| Compound | Space group | Case | Functional | ΔE_sub [eV] |
|---|---|---|---|---|
| Al3PAs2 | Imm2 | Ge_As, site fraction 1/10 | PET-MAD-S 1.6 (machine-learned potential) | 2.12 |